Task: estimate the WC result for the (110) surface plane of V₃Mo₂Rh intermetallic (space group P4/mmm) (6.4 Å film).
Answer: density of states within about 0.2 eV of the Fermi level 1.141 states/eV per atom